| compound | space group | case | theory | remark | result |
|---|---|---|---|---|---|
| TiIrZn2 | F-43m | Ta substituting for Ti, 1 in 8 | TM | - | density of states within about 0.4 eV of the Fermi level 0.623 states/eV per atom |
| monoclinic Ba3Pd7Ag2 intermetallic | #12 | indium-for-silver substitution, 1 of 6 replaced | r2SCAN+SOC | - | density of states within about 0.4 eV of the Fermi level 0.290 states/eV per atom |
| trigonal yttrium zirconium nitride Y3Zr2N4 | #164 | tungsten-for-zirconium substitution, 1 of 8 replaced | DFT-r2SCAN | - | density of states within about 0.4 eV of the Fermi level 0.372 states/eV per atom |
| trigonal S7 Sn3 Te1 Zr1 | #156 | neutral tin vacancy defect (site 1 of 3), 36-atom host supercell | DFT (LDA) | - | density of states within about 0.4 eV of the Fermi level 0.090 states/eV per atom |
| tetragonal HfPd5Al intermetallic | #123 | titanium-for-hafnium substitution, with 12.5% titanium | MS-PBEl | - | density of states within about 0.4 eV of the Fermi level 0.235 states/eV per atom |
| rhombohedral BaRhCu2 intermetallic | #160 | neutral rhodium vacancy defect, 32-atom host supercell | r2SCAN+SOC | doubtful: the average over energy may be far from the value at the Fermi level itself, and can even change the other way | density of states within about 0.4 eV of the Fermi level 0.515 states/eV per atom |
| tetragonal barium iron cobalt phosphide BaFeCoP2 | #119 | neutral iron on the cobalt site, 25-atom host supercell | vdW-DF2 | - | density of states within about 0.4 eV of the Fermi level 0.611 states/eV per atom |
| tetragonal yttrium palladium germanide Y2Pd5Ge2 | #123 | - | DFT-r2SCAN | - | density of states within about 0.4 eV of the Fermi level 0.351 states/eV per atom |
| rhombohedral scandium tin oxide ScSnO2 | #166 | - | r2SCAN+rVV10 | - | density of states within about 0.4 eV of the Fermi level 0.119 states/eV per atom |
| tetragonal Mg2Sc3Ag intermetallic | #123 | - | OFR2 | - | density of states within about 0.4 eV of the Fermi level 0.984 states/eV per atom |
| Mo4C3Si | Pmm2 | - | vdW-DF3-opt2 | - | density of states within about 0.4 eV of the Fermi level 0.365 states/eV per atom |
| tetragonal CrIr8 intermetallic | #139 | copper-for-iridium substitution (next to 1 Cr and 11 Ir), 1 of 24 replaced | DFT-r2SCAN | - | density of states within about 0.4 eV of the Fermi level 0.846 states/eV per atom |
| rhombohedral iron cobalt germanide Fe4CoGe2 | #166 | - | DFT-HSE06 | - | density of states within about 0.4 eV of the Fermi level 0.257 states/eV per atom; spin polarisation near the Fermi level -18.15 %; largest spin moment on one atom 3.067 μB |
| trigonal Mo1 S3 Se1 Ta1 | #164 | neutral selenium vacancy defect, 36-atom host supercell | r2SCAN+rVV10 | - | density of states within about 0.4 eV of the Fermi level 0.276 states/eV per atom |
| KNaCd2Sb2 | P-3m1 | Ba substituting for K, 1 in 4 | DFT-PBEsol | - | density of states within about 0.4 eV of the Fermi level 0.158 states/eV per atom |
| monoclinic rhodium silicide RhSi2 | #12 | cobalt-for-rhodium substitution (site 2 of 2), 1 of 12 replaced | DFT-r2SCAN | - | density of states within about 0.4 eV of the Fermi level 0.250 states/eV per atom |
| hexagonal MgPtSn intermetallic | #189 | nickel-for-platinum substitution (next to 3 Mg and 6 Sn), 1 of 9 replaced | M06-SX | - | density of states within about 0.4 eV of the Fermi level 0.238 states/eV per atom |
| orthorhombic niobium nitride Nb3N | #62 | - | HISS+SOC | - | density of states within about 0.4 eV of the Fermi level 0.310 states/eV per atom |
| monoclinic Al1 Sb1 Se4 | #12 | - | HSE06+D3(BJ) | - | density of states within about 0.4 eV of the Fermi level 0.310 states/eV per atom |
| Rb2LaOsO6 | Fm-3m | Sc substituting for La, 1 in 4 | BEEF-vdW | - | density of states within about 0.4 eV of the Fermi level 0.535 states/eV per atom |
| rhombohedral yttrium indium phosphide Y2InP | #166 | neutral yttrium on the indium site, 28-atom host supercell | HSEsol | - | density of states within about 0.4 eV of the Fermi level 0.447 states/eV per atom |
| A15 Nb3Rh | - | gold-for-rhodium substitution, with 6.25% gold | HISS | - | density of states within about 0.4 eV of the Fermi level 0.565 states/eV per atom |
| hexagonal dihafnium sulfide | #194 | indium-for-hafnium substitution, 1 of 16 replaced | DFT-PBEsol | - | density of states within about 0.4 eV of the Fermi level 0.413 states/eV per atom |
| tetragonal Au5Cu3 intermetallic | #123 | - | GAM | - | density of states within about 0.4 eV of the Fermi level 0.282 states/eV per atom |
| trigonal calcium platinum boride CaPt6B2 | #162 | neutral carbon in an interstitial position, 27-atom host supercell | rMS-RPBEl | - | density of states within about 0.4 eV of the Fermi level 0.263 states/eV per atom |
| CuInSn2 | P4/mmm | neutral In vacancy, 32-atom cell | MGGAC | - | density of states within about 0.4 eV of the Fermi level 0.391 states/eV per atom |
| Y4ScS5 | I4/mmm | - | DFT-PBEsol | - | density of states within about 0.4 eV of the Fermi level 0.467 states/eV per atom |
| orthorhombic C1 Hf3 Sb1 | #63 | boron-for-carbon substitution, 1 of 6 replaced | DFT-HSE06 | - | density of states within about 0.4 eV of the Fermi level 0.338 states/eV per atom |
| CaCu3S3 | R-3 | - | vdW-DF-C09 | - | density of states within about 0.4 eV of the Fermi level 0.622 states/eV per atom |
| D019 Fe3Ga | - | nickel-for-iron substitution, 1 of 18 replaced | optPBE-vdW | - | density of states within about 0.4 eV of the Fermi level 0.792 states/eV per atom; spin polarisation near the Fermi level -25.82 %; net spin moment of the cell 37.81 μB; largest spin moment on one atom 2.288 μB |
| tetragonal TiPd2 intermetallic | #139 | cadmium-for-titanium substitution, with 11.1% cadmium | DFT-r2SCAN | - | density of states within about 0.4 eV of the Fermi level 0.590 states/eV per atom |
| hexagonal C1 N4 Ta3 V2 | #187 | neutral carbon vacancy defect, 40-atom host supercell | DFT-PBEsol | - | density of states within about 0.4 eV of the Fermi level 0.374 states/eV per atom |